DFT results

BeAg2SnTe3Se in P1 by r²SCAN+D3(BJ) → mean atomic volume 28 Å^3/atom
Y3GaN in Pm-3m by SevenNet-0 (machine-learned potential) → formation energy per atom -1.0 eV/atom
orthorhombic ZnHg4SSe4 in Imm2 by GGA-PBEsol → mean atomic volume 27 Å^3/atom
cubic FeSi in Pm-3m, under biaxial strain of +2% in the (001) plane by DFT-LDA → electronic density of states near the Fermi level (within about 0.2 eV) 0.393 states/eV per atom, strain energy per atom 13.70 meV/atom, average of the two in-plane principal stresses (tension taken as positive) 10.54 GPa
tetragonal La2Ni3P4 in P-4m2 by GGA-PBEsol → ρ(300 K) 40 μΩ-cm
chalcopyrite CuGaS2, under biaxial strain of -1.5% in the (001) plane by PET-MAD-S 1.6 (machine-learned potential) → lowest zone-centre optic mode frequency (negative when imaginary) 73.19 cm-1
V4Nb3 in I4/mmm by GGA-PBEsol → electronic density of states near the Fermi level (within about 0.2 eV) 1.667 states/eV per atom, isotropic shear modulus μ (Hill approximation) 17.31 GPa, E_Hill 50.37 GPa, second-order elastic constant C11 263.5 GPa, second-order elastic constant C12 146.6 GPa, second-order elastic constant C13 147.6 GPa
orthorhombic KInS in Pnma by r²SCAN+SOC → formation energy per atom -0.7 eV/atom